Mg2Rh3Te (magnesium rhodium telluride) [P-3m1, No. 164], (0001) slab, half a layer of Te termination above Rh / r²SCAN / mean of the two principal surface stresses (tension positive) 1.4 N/m
Ga2SrSb2O7 (0001) [R32, No. 155], half a layer of Sr termination above 3 O, from the bulk band edges / r²SCAN / ionization energy 4.74 eV
Sc5SeS4 (010) [Immm, No. 71], Sc5SeS4 termination above Sc5SeS4 / r²SCAN / mean of the two principal surface stresses (tension positive) 2.6 N/m
La2Pt3CuSi4 (lanthanum platinum copper silicide) [P-4m2, No. 115], (001) slab, half a layer of La termination above Si / r²SCAN / E_vac − EF 2.31 eV